* fluorite-type Al2Cu, Al_i⁰, 24-atom supercell: DFT (PBE) electronic DOS in a window of about ±0.4 eV centered on the Fermi energy 0.267 states/eV per atom
* Sr2CuAsO6 (Fm-3m), neutral O interstitial, 40-atom cell: DFT (PBEsol) electronic DOS in a window of about ±0.4 eV centered on the Fermi energy 0.392 states/eV per atom